First-principles data

BeTi (Pm3̄m), r2SCAN structure by r²SCAN + Boltzmann transport with a constant relaxation time (remark: this method missed its lab check on Hall coefficients for a constant mean free path) => ordinary weak-field Hall coefficient at 295 K (negative if electron-like) 6.80 ×10⁻¹⁰ m³/C
Nd2CuO4-type PdLa₂O₄, r2SCAN structure by LAK + Boltzmann transport with a constant relaxation time (remark: the same calculation in r2SCAN missed its lab check on Hall coefficients for a constant mean free path; it has a gap, or nearly one, in some functional, so may be no metal; the mean Hall coefficient's sign depends on the scattering that is assumed; may not be converged; so anisotropic that a polycrystal's value can lie far from the mean; numerically unsure, as it hardly conducts in one direction) => ordinary weak-field Hall coefficient at 295 K (negative if electron-like) (field along a) 2.03 ×10⁻¹⁰ m³/C, ordinary weak-field Hall coefficient at 295 K (negative if electron-like) (field along c) -58.3 ×10⁻¹⁰ m³/C, ordinary weak-field Hall coefficient at 295 K (negative if electron-like) (averaged over directions) -18.1 ×10⁻¹⁰ m³/C
Heusler AlNbRu₂, r2SCAN structure by LAK + Boltzmann transport with a constant relaxation time (remark: the same calculation in r2SCAN missed its lab check on Hall coefficients for a constant mean free path; its Fermi surface is small, so slight doping could change this greatly; it has a gap, or nearly one, in some functional, so may be no metal) => ordinary weak-field Hall coefficient at 295 K (negative if electron-like) -337 ×10⁻¹⁰ m³/C
Ga₁₂PdLu₄ (Im3̄m), r2SCAN structure by r²SCAN + SOC + Boltzmann transport with a constant relaxation time (remark: the same calculation in r2SCAN missed its lab check on Hall coefficients for a constant mean free path) => ordinary weak-field Hall coefficient at 295 K (negative if electron-like) -0.474 ×10⁻¹⁰ m³/C
Ir₂BaB₂ (I4/mmm), r2SCAN structure by HSE06 + Boltzmann transport with a constant relaxation time (remark: the same calculation in r2SCAN missed its lab check on Hall coefficients for a constant mean free path) => ordinary weak-field Hall coefficient at 295 K (negative if electron-like) (field along a) -13.8 ×10⁻¹⁰ m³/C, ordinary weak-field Hall coefficient at 295 K (negative if electron-like) (field along c) 9.26 ×10⁻¹⁰ m³/C, ordinary weak-field Hall coefficient at 295 K (negative if electron-like) (averaged over directions) -6.12 ×10⁻¹⁰ m³/C
Ga₂Ni₃Y (P6/mmm), r2SCAN structure by r²SCAN + Boltzmann transport with a constant mean free path (remark: this method missed its lab check; the mean Hall coefficient's sign depends on the scattering that is assumed; so anisotropic that a polycrystal's value can lie far from the mean) => ordinary weak-field Hall coefficient at 295 K (negative if electron-like) (field along a) -2.39 ×10⁻¹⁰ m³/C, ordinary weak-field Hall coefficient at 295 K (negative if electron-like) (field along c) -3.83 ×10⁻¹⁰ m³/C, ordinary weak-field Hall coefficient at 295 K (negative if electron-like) (averaged over directions) -2.87 ×10⁻¹⁰ m³/C
marcasite-type CoAs₂, r2SCAN structure, axes c < a < b by HSE06 + Boltzmann transport with a constant mean free path (remark: the same calculation in r2SCAN missed its lab check; a component's sign depends on the scattering that is assumed; so anisotropic that a polycrystal's value can lie far from the mean) => ordinary weak-field Hall coefficient at 295 K (negative if electron-like) (field along a) 0.215 ×10⁻¹⁰ m³/C, ordinary weak-field Hall coefficient at 295 K (negative if electron-like) (field along b) 0.090 ×10⁻¹⁰ m³/C, ordinary weak-field Hall coefficient at 295 K (negative if electron-like) (field along c) -2.40 ×10⁻¹⁰ m³/C, ordinary weak-field Hall coefficient at 295 K (negative if electron-like) (averaged over directions) -0.697 ×10⁻¹⁰ m³/C
Pd₉Hf₅P₇ (Amm2), r2SCAN structure, axes a < c < b by LAK + Boltzmann transport with a constant mean free path (remark: the same calculation in r2SCAN missed its lab check; so anisotropic that a polycrystal's value can lie far from the mean) => ordinary weak-field Hall coefficient at 295 K (negative if electron-like) (field along a) -6.66 ×10⁻¹⁰ m³/C, ordinary weak-field Hall coefficient at 295 K (negative if electron-like) (field along b) 2.86 ×10⁻¹⁰ m³/C, ordinary weak-field Hall coefficient at 295 K (negative if electron-like) (field along c) 21.3 ×10⁻¹⁰ m³/C, ordinary weak-field Hall coefficient at 295 K (negative if electron-like) (averaged over directions) 5.84 ×10⁻¹⁰ m³/C
Hg₂Pt (P4/mmm), r2SCAN structure by r²SCAN + Boltzmann transport with a constant relaxation time (remark: this method missed its lab check on Hall coefficients for a constant mean free path; the lattice has imaginary phonons at 295 K in one or more functionals; the mean Hall coefficient's sign depends on the scattering that is assumed) => ordinary weak-field Hall coefficient at 295 K (negative if electron-like) (field along a) -0.609 ×10⁻¹⁰ m³/C, ordinary weak-field Hall coefficient at 295 K (negative if electron-like) (field along c) 0.251 ×10⁻¹⁰ m³/C, ordinary weak-field Hall coefficient at 295 K (negative if electron-like) (averaged over directions) -0.322 ×10⁻¹⁰ m³/C
Be₅Sc (P6/mmm), r2SCAN structure by LAK + Boltzmann transport with a constant relaxation time (remark: the same calculation in r2SCAN missed its lab check on Hall coefficients for a constant mean free path) => ordinary weak-field Hall coefficient at 295 K (negative if electron-like) (field along a) 2.12 ×10⁻¹⁰ m³/C, ordinary weak-field Hall coefficient at 295 K (negative if electron-like) (field along c) 0.806 ×10⁻¹⁰ m³/C, ordinary weak-field Hall coefficient at 295 K (negative if electron-like) (averaged over directions) 1.68 ×10⁻¹⁰ m³/C
Cu₂SrSb₂ (P4/nmm), r2SCAN structure by LAK + Boltzmann transport with a constant mean free path (remark: the same calculation in r2SCAN missed its lab check; so anisotropic that a polycrystal's value can lie far from the mean) => ordinary weak-field Hall coefficient at 295 K (negative if electron-like) (field along a) 7.15 ×10⁻¹⁰ m³/C, ordinary weak-field Hall coefficient at 295 K (negative if electron-like) (field along c) 2.52 ×10⁻¹⁰ m³/C, ordinary weak-field Hall coefficient at 295 K (negative if electron-like) (averaged over directions) 5.61 ×10⁻¹⁰ m³/C
V₃B₂ (P4/mbm), r2SCAN structure by r²SCAN + Boltzmann transport with a constant mean free path (remark: this method missed its lab check) => ordinary weak-field Hall coefficient at 295 K (negative if electron-like) (field along a) 2.67 ×10⁻¹⁰ m³/C, ordinary weak-field Hall coefficient at 295 K (negative if electron-like) (field along c) 2.76 ×10⁻¹⁰ m³/C, ordinary weak-field Hall coefficient at 295 K (negative if electron-like) (averaged over directions) 2.70 ×10⁻¹⁰ m³/C
HfBe2 (P6/mmm), r2SCAN structure by HSE06 + Boltzmann transport with a constant relaxation time (remark: the same calculation in r2SCAN missed its lab check on Hall coefficients for a constant mean free path; the lattice has imaginary phonons at 295 K in one or more functionals) => ordinary weak-field Hall coefficient at 295 K (negative if electron-like) (field along a) 0.876 ×10⁻¹⁰ m³/C, ordinary weak-field Hall coefficient at 295 K (negative if electron-like) (field along c) 3.43 ×10⁻¹⁰ m³/C, ordinary weak-field Hall coefficient at 295 K (negative if electron-like) (averaged over directions) 1.73 ×10⁻¹⁰ m³/C
Heusler SnCuRh₂, r2SCAN structure by PBEsol + Boltzmann transport with a constant mean free path (remark: the same calculation in r2SCAN missed its lab check) => ordinary weak-field Hall coefficient at 295 K (negative if electron-like) 4.29 ×10⁻¹⁰ m³/C
full-Heusler SnPd₂Lu by r²SCAN + Boltzmann transport with electron-phonon scattering (remark: this method missed its lab check on Hall coefficients for a constant mean free path) => ordinary weak-field Hall coefficient at 295 K (negative if electron-like) 5.93 ×10⁻¹⁰ m³/C, phonon-limited Hall mobility at 295 K 14 cm²/(V s)
NaAuGe (Imm2), r2SCAN structure, axes a < b < c by r²SCAN + Boltzmann transport with a constant relaxation time (remark: this method missed its lab check on Hall coefficients for a constant mean free path; so anisotropic that a polycrystal's value can lie far from the mean) => ordinary weak-field Hall coefficient at 295 K (negative if electron-like) (field along a) 3.80 ×10⁻¹⁰ m³/C, ordinary weak-field Hall coefficient at 295 K (negative if electron-like) (field along b) 1.92 ×10⁻¹⁰ m³/C, ordinary weak-field Hall coefficient at 295 K (negative if electron-like) (field along c) 3.96 ×10⁻¹⁰ m³/C, ordinary weak-field Hall coefficient at 295 K (negative if electron-like) (averaged over directions) 3.23 ×10⁻¹⁰ m³/C
Pt₂Ba (Fd3̄m), r2SCAN structure by HSE06 + Boltzmann transport with a constant relaxation time (remark: the same calculation in r2SCAN missed its lab check on Hall coefficients for a constant mean free path; the mean Hall coefficient's sign depends on the scattering that is assumed) => ordinary weak-field Hall coefficient at 295 K (negative if electron-like) 8.07 ×10⁻¹⁰ m³/C
TlTe (I4/mcm), r2SCAN structure by HSE06 + Boltzmann transport with a constant mean free path (remark: the same calculation in r2SCAN missed its lab check; without dispersion, so weakly bound layers or chains may lie too far apart; a component's sign depends on the scattering that is assumed; so anisotropic that a polycrystal's value can lie far from the mean) => ordinary weak-field Hall coefficient at 295 K (negative if electron-like) (field along a) 18.2 ×10⁻¹⁰ m³/C, ordinary weak-field Hall coefficient at 295 K (negative if electron-like) (field along c) 28.6 ×10⁻¹⁰ m³/C, ordinary weak-field Hall coefficient at 295 K (negative if electron-like) (averaged over directions) 21.6 ×10⁻¹⁰ m³/C
cubic Pt₃Zr, r2SCAN structure by LAK + Boltzmann transport with a constant relaxation time (remark: the same calculation in r2SCAN missed its lab check on Hall coefficients for a constant mean free path; the mean Hall coefficient's sign depends on the scattering that is assumed) => ordinary weak-field Hall coefficient at 295 K (negative if electron-like) 24.6 ×10⁻¹⁰ m³/C
NiCaGeH (P4/nmm), r2SCAN structure by HSE06 + Boltzmann transport with a constant mean free path (remark: the same calculation in r2SCAN missed its lab check; so anisotropic that a polycrystal's value can lie far from the mean) => ordinary weak-field Hall coefficient at 295 K (negative if electron-like) (field along a) 5.84 ×10⁻¹⁰ m³/C, ordinary weak-field Hall coefficient at 295 K (negative if electron-like) (field along c) -0.835 ×10⁻¹⁰ m³/C, ordinary weak-field Hall coefficient at 295 K (negative if electron-like) (averaged over directions) 3.62 ×10⁻¹⁰ m³/C
YOsB2 (Pnma), r2SCAN structure, axes b < a < c by LAK + Boltzmann transport with a constant relaxation time (remark: the same calculation in r2SCAN missed its lab check on Hall coefficients for a constant mean free path; a component's sign depends on the scattering that is assumed) => ordinary weak-field Hall coefficient at 295 K (negative if electron-like) (field along a) -23.7 ×10⁻¹⁰ m³/C, ordinary weak-field Hall coefficient at 295 K (negative if electron-like) (field along b) -5.23 ×10⁻¹⁰ m³/C, ordinary weak-field Hall coefficient at 295 K (negative if electron-like) (field along c) -6.90 ×10⁻¹⁰ m³/C, ordinary weak-field Hall coefficient at 295 K (negative if electron-like) (averaged over directions) -11.9 ×10⁻¹⁰ m³/C
rock salt ScSb by r²SCAN + Boltzmann transport with electron-phonon scattering (remark: this method missed its lab check on Hall coefficients for a constant mean free path; without dispersion, so weakly bound layers or chains may lie too far apart) => ordinary weak-field Hall coefficient at 295 K (negative if electron-like) 4.17 ×10⁻¹⁰ m³/C, phonon-limited Hall mobility at 295 K 25 cm²/(V s)
RhLaGe₂ (Cmcm), r2SCAN structure, axes c < a < b by PBEsol + Boltzmann transport with a constant relaxation time (remark: the same calculation in r2SCAN missed its lab check on Hall coefficients for a constant mean free path; a component's sign depends on the scattering that is assumed; so anisotropic that a polycrystal's value can lie far from the mean) => ordinary weak-field Hall coefficient at 295 K (negative if electron-like) (field along a) 4.14 ×10⁻¹⁰ m³/C, ordinary weak-field Hall coefficient at 295 K (negative if electron-like) (field along b) -0.018 ×10⁻¹⁰ m³/C, ordinary weak-field Hall coefficient at 295 K (negative if electron-like) (field along c) 1.95 ×10⁻¹⁰ m³/C, ordinary weak-field Hall coefficient at 295 K (negative if electron-like) (averaged over directions) 2.02 ×10⁻¹⁰ m³/C
CaZn2Al2 (I4/mmm), r2SCAN structure by HSE06 + Boltzmann transport with a constant relaxation time (remark: the same calculation in r2SCAN missed its lab check on Hall coefficients for a constant mean free path) => ordinary weak-field Hall coefficient at 295 K (negative if electron-like) (field along a) 0.881 ×10⁻¹⁰ m³/C, ordinary weak-field Hall coefficient at 295 K (negative if electron-like) (field along c) 0.483 ×10⁻¹⁰ m³/C, ordinary weak-field Hall coefficient at 295 K (negative if electron-like) (averaged over directions) 0.748 ×10⁻¹⁰ m³/C
IrV₂B₂ (Pnnm), r2SCAN structure, axes c < a < b by PBEsol + Boltzmann transport with a constant mean free path (remark: the same calculation in r2SCAN missed its lab check; a component's sign depends on the scattering that is assumed; so anisotropic that a polycrystal's value can lie far from the mean) => ordinary weak-field Hall coefficient at 295 K (negative if electron-like) (field along a) -2.35 ×10⁻¹⁰ m³/C, ordinary weak-field Hall coefficient at 295 K (negative if electron-like) (field along b) 0.462 ×10⁻¹⁰ m³/C, ordinary weak-field Hall coefficient at 295 K (negative if electron-like) (field along c) -0.015 ×10⁻¹⁰ m³/C, ordinary weak-field Hall coefficient at 295 K (negative if electron-like) (averaged over directions) -0.633 ×10⁻¹⁰ m³/C
TiBaSe₃ (P6₃/mmc), r2SCAN structure by r²SCAN + Boltzmann transport with a constant relaxation time (remark: this method missed its lab check on Hall coefficients for a constant mean free path; without dispersion, so weakly bound layers or chains may lie too far apart; so anisotropic that a polycrystal's value can lie far from the mean) => ordinary weak-field Hall coefficient at 295 K (negative if electron-like) (field along a) -14.3 ×10⁻¹⁰ m³/C, ordinary weak-field Hall coefficient at 295 K (negative if electron-like) (field along c) 124 ×10⁻¹⁰ m³/C, ordinary weak-field Hall coefficient at 295 K (negative if electron-like) (averaged over directions) 31.7 ×10⁻¹⁰ m³/C
CsCl-type PbLi, r2SCAN structure by r²SCAN + SOC + Boltzmann transport with a constant relaxation time (remark: the same calculation in r2SCAN missed its lab check on Hall coefficients for a constant mean free path; the lattice has imaginary phonons at 295 K in one or more functionals) => ordinary weak-field Hall coefficient at 295 K (negative if electron-like) -0.570 ×10⁻¹⁰ m³/C
InAu₂Y₂ (P4/mbm), r2SCAN structure by LAK + Boltzmann transport with a constant mean free path (remark: the same calculation in r2SCAN missed its lab check; the mean Hall coefficient's sign depends on the scattering that is assumed; so anisotropic that a polycrystal's value can lie far from the mean) => ordinary weak-field Hall coefficient at 295 K (negative if electron-like) (field along a) 1.13 ×10⁻¹⁰ m³/C, ordinary weak-field Hall coefficient at 295 K (negative if electron-like) (field along c) -0.845 ×10⁻¹⁰ m³/C, ordinary weak-field Hall coefficient at 295 K (negative if electron-like) (averaged over directions) 0.471 ×10⁻¹⁰ m³/C
TlMg₂ (P6̄2m), r2SCAN structure by r²SCAN + Boltzmann transport with a constant mean free path (remark: this method missed its lab check; a component's sign depends on the scattering that is assumed) => ordinary weak-field Hall coefficient at 295 K (negative if electron-like) (field along a) 2.04 ×10⁻¹⁰ m³/C, ordinary weak-field Hall coefficient at 295 K (negative if electron-like) (field along c) -0.512 ×10⁻¹⁰ m³/C, ordinary weak-field Hall coefficient at 295 K (negative if electron-like) (averaged over directions) 1.19 ×10⁻¹⁰ m³/C
antiperovskite La3InN (Pm-3m), r2SCAN structure by LAK + Boltzmann transport with a constant mean free path (remark: the same calculation in r2SCAN missed its lab check; without dispersion, so weakly bound layers or chains may lie too far apart) => ordinary weak-field Hall coefficient at 295 K (negative if electron-like) -4.92 ×10⁻¹⁰ m³/C
Cd₂Ba (Imma), r2SCAN structure, axes a < b < c by r²SCAN + Boltzmann transport with a constant relaxation time (remark: this method missed its lab check on Hall coefficients for a constant mean free path; the mean Hall coefficient's sign depends on the scattering that is assumed) => ordinary weak-field Hall coefficient at 295 K (negative if electron-like) (field along a) -0.829 ×10⁻¹⁰ m³/C, ordinary weak-field Hall coefficient at 295 K (negative if electron-like) (field along b) 14.6 ×10⁻¹⁰ m³/C, ordinary weak-field Hall coefficient at 295 K (negative if electron-like) (field along c) 3.54 ×10⁻¹⁰ m³/C, ordinary weak-field Hall coefficient at 295 K (negative if electron-like) (averaged over directions) 5.78 ×10⁻¹⁰ m³/C
PbSr (Cmcm), r2SCAN structure, axes c < a < b by r²SCAN + Boltzmann transport with a constant mean free path (remark: this method missed its lab check; a component's sign depends on the scattering that is assumed; so anisotropic that a polycrystal's value can lie far from the mean) => ordinary weak-field Hall coefficient at 295 K (negative if electron-like) (field along a) -22.8 ×10⁻¹⁰ m³/C, ordinary weak-field Hall coefficient at 295 K (negative if electron-like) (field along b) 1.04 ×10⁻¹⁰ m³/C, ordinary weak-field Hall coefficient at 295 K (negative if electron-like) (field along c) -9.26 ×10⁻¹⁰ m³/C, ordinary weak-field Hall coefficient at 295 K (negative if electron-like) (averaged over directions) -10.3 ×10⁻¹⁰ m³/C